When NaCl-type mercury selenide (NaCl-type starting structure) is calculated with OFR2, the mean density of states in a window of roughly ±0.2 eV centred on EF is 0.527 states/eV per atom and the ⟨vF⟩ is 6.191 10⁵ m/s.
When Zr4RuGa in P4/mcc is calculated with r2SCAN meta-GGA, the ΔEf is -0.44 eV/atom.
When KLa2NbO6 in #146 is calculated with DD-PBE0, the calculated Eg (direct) is 5.988 eV and the median of the optical transition energies is 10.42 eV.
We ran DFT (PBEsol) on MnCo2B4 in Immm and found that its mean density of states in a window of roughly ±0.2 eV centred on EF is 0.404 states/eV per atom, its DOS spin polarization near EF is 40.58 %, its largest local magnetic moment (spin contribution) is 1.475 Bohr magnetons, its magnetocrystalline anisotropy per atom (positive favours an easy axis over an easy plane) is 0.004 meV atom⁻¹, its magnetocrystalline anisotropy energy density (positive for an easy axis) is 0.093 MJ/m³ and its orbital magnetic moment of the most magnetic element is -0.019 Bohr magnetons.
We ran PET-OMAD-S (machine-learned potential) on ZnInBiTe in #160 (remark: without LO-TO splitting) and found that its highest optical phonon frequency at Γ is 164 1/cm.
We ran MACE-MPA-0 (machine-learned potential) on SrCu2Se4 in #88 (remark: without LO-TO splitting) and found that its highest optical phonon frequency at Γ is 252 1/cm.
We ran r2SCAN-L on MgLi2SiSe4 in #121 and found that its volume per atom is 23.2 A^3/atom.
When CmPt2 in #227 (pressure: 12 GPa) is calculated with DFT (PBEsol) (remark: doubtful), the DOS spin polarization near EF is -12.20 %.
When WCuAl in #74 is calculated with HSE06 hybrid DFT, the Debye temperature from elastic wave velocities is 474.0 K.
When In4Al2N3Sb3 in #156 is calculated with r2SCAN meta-GGA, the mean density of states in a window of roughly ±0.4 eV centred on EF is 0.304 states/eV per atom.
We ran WC on ScNb4Fe5 in P4/mmm and found that its magnetic moment per atom is 0.29 μB per atom.
We ran PET-OMat-S (machine-learned potential) on HfTiIr4Zn2 in #123 (P4/mmm-ordered, unlike-pair fraction 33%) and found that its volume per atom is 15.1 A^3/atom.
When CoRuAs in #216 is calculated with PET-OMat-S (machine-learned potential), the Hill shear modulus is 37.62 GPa, the E_VRH is 106.0 GPa, the C11 is 294.7 GPa, the C12 is 143.4 GPa, the C44 is 22.61 GPa and the Poisson's ratio (Voigt–Reuss–Hill average) is 0.409.
We ran PET-OMat-S (machine-learned potential) on Sc2PBi in #194 and found that its K0 is 73 GPa.
We ran r2SCAN-L on BeZrIrAl in #131 and found that its reflectance R at λ = 589 nm is 53.18 %, its refractive index at 589 nm is 3.830, its extinction coefficient k at 589 nm is 3.064, its refractive index at 193 nm is 1.616 and its extinction coefficient k at 193 nm is 2.643.
When ferrous pyrophosphate (Fe2P2O7) in #12 (+1% [010] uniaxial strain, lateral dimensions fixed) is calculated with TPSS, the magnetic moment per atom is 0.73 μB per atom.